Compound	Case	Functional	Remark	Percolation barrier for permeation through the glass, measured from the free gas [eV]	Migration energy E_m (deepest site to the peak of the lowest-barrier path across the glass) [eV]
amorphous-phase HfAl2O5	one Ne atom, at one cell's bottleneck, in a ring of 4 Al, 1 Hf and 5 O atoms, centred 1.87 Å from the nearest atom of the undisturbed glass, closest contact Ne to O 2.19 Å	r²SCAN on r²SCAN+rVV10 geometries	not checked against measurements; a learned potential made the glass; the top is approximate, as no saddle converged	1.95	1.16